When Ti2Cu3Ni in Cmmm (on the lattice of Ti2Cu3Al) is calculated with BLYP, the density of states within about 0.2 eV of the Fermi level is 0.965 states/eV per atom, the spin polarisation near the Fermi level is 19.19 % and the largest spin moment on one atom is 0.659 μB. When CaMg5InGa in C2/c (on the lattice of CaMg5AlGa) is calculated with r²SCAN, the density of states within about 0.4 eV of the Fermi level is 0.348 states/eV per atom.